{"compound": "reaction TiCpCl3(g) + 4 SiH2Cl2(g) → TiSi2(s) + CpH(g) + 2 SiCl2(g) + 7 HCl(g)", "method": "optB88-vdW//rev-vdW-DF2", "remark": "this method missed its lab check, putting depositions too far uphill", "reaction energy without zero-point or thermal corrections [eV]": 9.46, "Δ_rG at 200 °C, p_i = 1 bar for every gas [eV]": 6.08, "Δ_rG at 300 °C, p_i = 1 bar for every gas [eV]": 5.42, "Δ_rG at 400 °C, p_i = 1 bar for every gas [eV]": 4.76}